Compound & Space group & Theory & Minimum waveguide pitch (two guides, λ = 1550 nm) [nm] \\
\hline
AgGeAsSe3 & Cc & MPB, on r2SCAN with the gap of HSE06 & 964 \\
InSbSe & Pm & MPB, on r2SCAN+rVV10 with the gap of HSE06 & 1198 \\